Simulation summary

According to AM05, orthorhombic CdZn2Pd3Y3 (space group Amm2) has a density of electronic states g(E) within roughly 0.4 eV on either side of the Fermi level of 0.670 states/eV per atom. According to AM05, Cd substituting for Ag (site 2 of 3) in Pt3Ag5 (space group P4/mmm) (1 in 20) (remark: doubtful) has a density of electronic states g(E) within roughly 0.4 eV on either side of the Fermi level of 0.728 states/eV per atom. At the DFT-PBEsol level, a neutral C-on-N antisite defect (C_N) (site 2 of 4) in rhombohedral Zr2Hf3CN4 (space group R3m) (30 atoms per supercell) shows a density of electronic states g(E) within roughly 0.4 eV on either side of the Fermi level of 0.256 states/eV per atom. According to MS-B86bl, orthorhombic Ta2ZrGe6 (space group C222) has a density of electronic states g(E) within roughly 0.4 eV on either side of the Fermi level of 0.276 states/eV per atom. At the AM05 level, Au replacing Cu (Au_Cu) in tetragonal AlCuTi (space group I4mm) (1 of 9 replaced) shows a density of electronic states g(E) within roughly 0.4 eV on either side of the Fermi level of 0.714 states/eV per atom. According to DFT-HSE06, orthorhombic Zn2Pd5Si (space group Pbam) has a density of electronic states g(E) within roughly 0.4 eV on either side of the Fermi level of 0.213 states/eV per atom. According to r²SCAN+rVV10, a neutral O interstitial in Ca3Ag4Al7 (space group P-1) (28-atom cell) has a density of electronic states g(E) within roughly 0.4 eV on either side of the Fermi level of 0.347 states/eV per atom. According to DFT-PBEsol, a neutral interstitial C atom (C_i) in monoclinic CoIr4 (space group C2/m) (30 atoms per supercell) (remark: doubtful: it relaxed to a cell whose proportions differ from the given one's by over 8%) has a density of electronic states g(E) within roughly 0.4 eV on either side of the Fermi level of 1.077 states/eV per atom, a spin polarisation of the electronic states near the Fermi level of -1.90 %, a total magnetic moment per cell of 7.704 μB and a largest atomic spin magnetic moment of 1.216 μB. At the r²SCAN+SOC level, SrLaAg10 (space group Pmmm) shows a density of electronic states g(E) within roughly 0.4 eV on either side of the Fermi level of 0.478 states/eV per atom. At the DFT-r2SCAN level, tetragonal Co8Ge (space group I4/mmm) shows a density of electronic states g(E) within roughly 0.4 eV on either side of the Fermi level of 0.764 states/eV per atom, a spin polarisation of the electronic states near the Fermi level of -63.15 % and a largest atomic spin magnetic moment of 1.867 μB. According to BEEF-vdW, Co replacing Ru (Co_Ru) (site 1 of 2) in orthorhombic Ru2Ca2O7 (space group Imma) (1 of 8 replaced) (remark: doubtful) has a density of electronic states g(E) within roughly 0.4 eV on either side of the Fermi level of 0.513 states/eV per atom, a spin polarisation of the electronic states near the Fermi level of -10.65 %, a total magnetic moment per cell of 1.645 μB and a largest atomic spin magnetic moment of 1.601 μB. According to optB88-vdW, La replacing Y (La_Y) in orthorhombic Ga4PdRh3Y2 (space group C222) (1 of 6 replaced) has a density of electronic states g(E) within roughly 0.4 eV on either side of the Fermi level of 0.558 states/eV per atom.